Within PBE, cubic YRh2Sn (#225) is found to have a ΔHf of -0.76 eV atom⁻¹. monoclinic TlInCr2O8 (#12) was studied in r2SCAN, where its ΔHf equals -1.75 eV atom⁻¹. monoclinic VOF2·H2O (#7) was studied in r2SCAN+rVV10, where its ΔHf equals -2.19 eV atom⁻¹. rhombohedral Li3Mn4O7 (#146) was studied in r2SCAN+U, where its ΔHf equals -2.11 eV atom⁻¹. orthorhombic Lu2Cu2AgAl (#63) (non-spin-polarized) was studied in r2SCAN, where its ΔHf equals -0.32 eV atom⁻¹. hexagonal ScRh6Si4 (#187) was studied in r2SCAN, where its ΔHf equals -1.00 eV atom⁻¹. tetragonal HfCuGe (#139) was studied in r2SCAN, where its ΔHf equals -0.55 eV atom⁻¹. hexagonal YGa3 (#194) was studied in r2SCAN, where its ΔHf equals -0.58 eV atom⁻¹.